Calculated properties

Pd in place of one Ti atom 0.6 Å below the Si/Ti-terminated C54-TiSi2(131) surface, axes a < b < c; rev-vdW-DF2; height h of Pd above the top atoms of the bare surface -0.77 Å; displacement Δr of Pd from its nominal lattice site 0.19 Å; shortest Pd–Si distance 2.51 Å; shortest Pd–Ti distance 3.01 Å; net Bader charge of Pd -0.69 e; largest atomic displacement in the host lattice 0.14 Å